Computed values

crystal; space group; system; theory; remark; lowest optical phonon frequency at Γ (imaginary shown as negative) [cm^-1]
Na2LiF3; P-3m1; -1% equibiaxial strain in (0001); PET-OMAD-S (machine-learned potential); -; 130.3
BN; P-6m2; +1% equibiaxial strain in (0001); r²SCAN+rVV10; -; 56.40
Y3C2Br; P-3m1; -1.5% biaxial strain in the (0001) plane; DFT (LDA); doubtful; -262.6
Zn6S2Se3Te; Cm; -; PET-OMat-S (machine-learned potential); -; 45.32